Calculated properties

Crystal & Space group & System & Theory & Remark & Surface energy per unit area [J/m²] \\
\hline
Al1 As2 Ga2 N1 & Cm, monoclinic & (010) slab, t_film = 7.5 Å & r2SCAN+SOC & doubtful: it includes the strain energy of another functional's geometry & 0.6 \\
Al3 Cu1 Si2 Y3 & P-62m, hexagonal & (10-10) slab, t_film = 11.9 Å & HSE06 hybrid DFT & doubtful: it includes the strain energy of another functional's geometry & 1.3 \\
La2 Ni3 Si2 & C2/m, monoclinic & (001) slab, t_film = 5.9 Å & HSE12 & doubtful: it includes the strain energy of another functional's geometry & 1.3 \\
Eu1 Fe2 P2 & I4/mmm, tetragonal & (101) slab, t_film = 3.5 Å & HSE06 hybrid DFT & doubtful: it includes the strain energy of another functional's geometry & 0.6 \\
NiAuSn6 & C2/m & (100) surface, 9.4 Å film & r2SCAN meta-GGA & - & 0.6 \\
As4 Ca1 Mg5 & P-3m1, trigonal & (11-20) slab, t_film = 6.4 Å & SG4 & doubtful: it includes the strain energy of another functional's geometry & 0.9 \\
Ca1 Cu2 Mg5 & Immm, orthorhombic & (010) slab, t_film = 12.3 Å & HSEsol & doubtful: it includes the strain energy of another functional's geometry & 0.8 \\
TaPd & P4/nmm & (100) surface, 8.2 Å film & CHGNet 0.3.0 (machine-learned potential) & - & 1.8 \\